Calculated properties

Task: estimate the r²SCAN result for Zr2MoPd (space group Fm-3m).
Answer: shear modulus 64 GPa and Young's modulus 170 GPa

Task: estimate the r²SCAN result for yttrium(III) sulfide (Y2S3) (space group Fddd).
Answer: shear modulus 32 GPa and Young's modulus 81 GPa